Tl3AlCl6 [Cmc21] by r2SCAN+rVV10 → average volume per atom 32.2 Å3/atom
LaMoO3 [Pnma], temperature: 300 by r2SCAN+U → r2SCAN+U BTE 4ph share of heat-carrying phonon scattering at T = 300 K 8.4 %, phonon mean free path at 50% cumulative lattice thermal conductivity at 300 K (BTE, r2SCAN+U) 41.4 nm
AgGaMgTe3 [Cc] by DFT (r2SCAN) → bulk modulus 42 GPa
Rb2CdO2 [Pbcn] by r2SCAN+rVV10 → bulk modulus 46 GPa
As2RbRh2 [I4/mmm] by DFT (r2SCAN) → E_f -0.71 eV per atom
La3OPb [Pm-3m] by DFT (r2SCAN) → average volume per atom 26.2 Å3/atom
As2CaF2O8V2 [C2] by r2SCAN+U → volumetric mass density 3.89 g/cm³, ΔE vs. competing phases 23 meV per atom
spinel Ga2O4Zn by r2SCAN+rVV10 → average volume per atom 10.2 Å3/atom